Computed values

Co9 Mo1 V2 (P-3m1) | PBEsol+SOC | D(E) averaged from about 0.4 eV below to about 0.4 eV above E_F: 0.985 states/eV per atom
NbAl5 (P6322) | WC | D(E) averaged from about 0.4 eV below to about 0.4 eV above E_F: 0.575 states/eV per atom